First-principles data

According to r2SCAN, Mg5(PO4)3F in P63/m has a conduction-band density of states effective mass of 0.47 mₑ, a m*_DOS,h of 11.75 mₑ, a smallest vertical gap to the next band up among states near the conduction band edge of 2.32 eV, an effective electron mass m_n* in the direction of lowest mass of 0.47 mₑ, an electron effective mass in the heaviest direction of 0.47 mₑ and a splitting between the spin-up and spin-down conduction band minima of 0.00 eV.

According to HSE06, CaCuSF in P4/nmm has a theoretical E_g (direct) of 2.91 eV.

At the r2SCAN+rVV10 level, Cu3TiTe4 in P-43m, #215 shows a cell volume per atom of 25.1 Å3/atom.

At the r2SCAN+rVV10 level, scheelite-type HoAsO4 (remark: 4f moments left out) shows a net magnetic moment μ of 0.00 μB/atom.

According to r2SCAN, from the optical spectrum, ordered LaTe0.75S0.25 in R-3m, #166 has a free-carrier plasma energy of 2.79 eV.

According to HSE06+D3, Ag2CdSiTe3S in Cm, #8 has a theoretical E_g (direct) of 1.39 eV, a theoretical band gap including spin-orbit coupling of 1.25 eV, a D_calc of 5.82 g/cc and an energy relative to competing phases of 68 meV atom⁻¹.

According to r2SCAN+rVV10, the (101) surface of KAlSb4 in Pnma (remark: perhaps lowered by a distortion) has a surface energy of 0.56 J/m2.

At the HSE06 level, BaTi6O13 in P-1, #2 shows a formation energy of -3.22 eV atom⁻¹.